First-principles data

crystal & case & method & remark & electric quadrupole coupling constant C_Q of the O-17 nucleus [MHz] \\
\hline
am-InGaZnO4 & O atom (bonded to 2 In and 2 Zn; 2.99 Å from the defect) at interstitial H (charge +1; as a hydroxyl; nearest metals Ga at 2.3 Å, Zn at 2.4 Å, Zn at 2.6 Å, In at 2.8 Å and In at 2.8 Å) & HSE06 on r2SCAN geometries & such values missed their lab check; a learned potential made the glass; includes a lasting rearrangement of the glass & 1.16 \\